[r2SCAN+rVV10] non-crystalline SnO2-In2O3-ZnO (molar ratio 51.5:22.7:25.8) (remark: a learned potential made the glass; this method failed its lab check; its conductivities tend to be low): κ_AF(100 K) = 0.449 W m-1 K-1, κ_AF(150 K) = 0.586 W m-1 K-1, κ_AF(200 K) = 0.681 W m-1 K-1, κ_AF(250 K) = 0.746 W m-1 K-1, κ_AF(400 K) = 0.846 W m-1 K-1, κ_AF(500 K) = 0.876 W m-1 K-1